{"compound": "rhombohedral perovskite BiAlO3", "system": "+1.6% biaxial strain in the (11-20) plane", "method": "HSE06", "computed lowest direct bandgap [eV]": 4.173}